Calculated properties

r2SCAN+U+rVV10 predicts that LiCrBr4 (P2/m) has an average on-site force constant of Li of 29 N/m, an average on-site force constant of Cr of 178 N/m and an average on-site force constant of Br of 79 N/m. r2SCAN gives 3R-WS2 (R3m) a large-polaron binding energy for holes of 0.1 meV and a Fröhlich binding energy for electrons of 0.1 meV.